First-principles data

## diamond cubic Si in Fd-3m, Al on Si's site next to interstitial Co, charge 0, spin 1, about C3v symmetry, nucleus: Si with 4 Si at 2.36 to 2.39 Å and 1 Co at 2.77 Å, 2.77 Å from the atom with the most spin, mean of 3 alike
hybrid DFT (HSE06) results
atomic spin population (Voronoi partitioning): -0.006 electrons
s contribution to the site's PAW-sphere spin magnetisation: 0.002 electrons
p-projected spin magnetization within the atom's PAW sphere: -0.005 electrons
d-projected spin magnetization within the atom's PAW sphere: 0.002 electrons